1. monoclinic Ge2Hf2Ni(0 1 0) slab (space group C2/m, No. 12), thickness t = 5.9 Å: BLYP electron work function 4.0 eV
2. monoclinic BaIn2O4 (space group P2_1/m, No. 11), Si-on-In substitution (site 1 of 2), 1 out of 8: r²SCAN a 6.310 angstrom, cell length b 4.342 angstrom, unit-cell edge length c 8.024 angstrom, average nearest-neighbor distance at the 6-coordinate dopant site 1.873 angstrom, change in average atomic volume -1.850 %